Calculated properties

formula & symmetry & method & result \\
\hline
Ag$_{31}$Pb$_2$Cu$_{16}$O$_4$(PO$_4$)$_{15}$ & P1, #1 & r²SCAN & lightest principal electron mass 2.56 m0; interband spacing to the next-higher band at the electron band edge 0.11 eV; smallest splitting between the lowest and next conduction bands near the conduction band minimum 0.08 eV; magnitude of the exchange splitting of the conduction band edge 0.00 eV; effective hole mass m$_h$* along the direction of smallest mass 4.59 m0; energy separation to the next band at the valence band maximum 0.11 eV \\
Ba$_2$Ge$_3$SiO$_{10}$ & P2$_1$, #4 & a calculation of effective masses (r²SCAN on HSE06's structure, without spin-orbit coupling) & lightest principal electron mass 0.49 m0; heaviest principal electron mass 0.53 m0; electron density-of-states effective mass 0.49 m0; interband spacing to the next-higher band at the electron band edge 0.85 eV; smallest splitting between the lowest and next conduction bands near the conduction band minimum 0.59 eV; magnitude of the exchange splitting of the conduction band edge 0.00 eV \\
Al$_4$Ge$_3$O$_{12}$ & P2$_1$2$_1$2, #18 & r²SCAN & lightest principal electron mass 0.39 m0; heaviest principal electron mass 0.43 m0; interband spacing to the next-higher band at the electron band edge 1.79 eV; smallest splitting between the lowest and next conduction bands near the conduction band minimum 1.63 eV; magnitude of the exchange splitting of the conduction band edge 0.00 eV; effective hole mass m$_h$* along the direction of smallest mass 1.62 m0 \\
Zn$_{16}$PbSn$_7$Si$_8$P$_{32}$ & P$\bar{4}$, #81 & r²SCAN & lightest principal electron mass 0.33 m0; heaviest principal electron mass 0.37 m0; interband spacing to the next-higher band at the electron band edge 0.37 eV; smallest splitting between the lowest and next conduction bands near the conduction band minimum 0.32 eV; magnitude of the exchange splitting of the conduction band edge 0.00 eV; effective hole mass m$_h$* along the direction of smallest mass 0.45 m0 \\
HP1-SiS$_2$ & - & r²SCAN & lightest principal electron mass 0.50 m0; heaviest principal electron mass 1.32 m0; interband spacing to the next-higher band at the electron band edge 0.87 eV; smallest splitting between the lowest and next conduction bands near the conduction band minimum 0.69 eV; magnitude of the exchange splitting of the conduction band edge 0.00 eV; effective hole mass m$_h$* along the direction of smallest mass 1.62 m0 \\
celestine (SrSO$_4$) & - & r²SCAN & lightest principal electron mass 0.48 m0; heaviest principal electron mass 0.51 m0; interband spacing to the next-higher band at the electron band edge 1.02 eV; smallest splitting between the lowest and next conduction bands near the conduction band minimum 0.88 eV; magnitude of the exchange splitting of the conduction band edge 0.00 eV; effective hole mass m$_h$* along the direction of smallest mass 2.17 m0 \\
HfV4O6 & Pnma & r²SCAN+U & lightest principal electron mass 2.57 m0; heaviest principal electron mass 8.99 m0; interband spacing to the next-higher band at the electron band edge 0.04 eV; smallest splitting between the lowest and next conduction bands near the conduction band minimum 0.00 eV; magnitude of the exchange splitting of the conduction band edge 0.00 eV; effective hole mass m$_h$* along the direction of smallest mass 3.74 m0 \\
Ag$_2$Al$_6$AsP$_3$S$_4$ & Pm, #6 & r²SCAN & lightest principal electron mass 0.33 m0; heaviest principal electron mass 2.65 m0; interband spacing to the next-higher band at the electron band edge 0.36 eV; smallest splitting between the lowest and next conduction bands near the conduction band minimum 0.15 eV; magnitude of the exchange splitting of the conduction band edge 0.00 eV; effective hole mass m$_h$* along the direction of smallest mass 0.32 m0 \\